Ba2Ca(PO4)2 (C2/m, monoclinic), negative charge carriers (e⁻) | r2SCAN + SOC | maximum PF/τ at room temperature: 3.4 ×10¹⁰ W/(m K² s) | maximum PF/τ at 600 K: 9.2 ×10¹⁰ W/(m K² s) | maximum PF/τ at 900 K: 16 ×10¹⁰ W/(m K² s)